crystal	space group	functional	ΔHf [eV per atom]
D03 YMg3	-	r2SCAN	-0.10
IrSiS	No. 14	r2SCAN	-0.64
KCuSc2Se4	No. 160	r2SCAN	-1.57
BaGa2O4	No. 46	r2SCAN+U	-2.53
Ga5As3Te3	No. 157	PBE	-0.29
LuTlH3	Pm-3m	r2SCAN	0.62
RbSrF3	No. 62	r2SCAN	-3.66
ReBe2	P63/mmc	r2SCAN	-0.41
PdIn2Se4	No. 12	r2SCAN+rVV10	-0.52
Cs3W2F9	R3m	r2SCAN+U	-2.76
MnGa4	No. 229	r2SCAN	-0.14
cubic double perovskite Cs2BiInCl6	-	r2SCAN	-1.62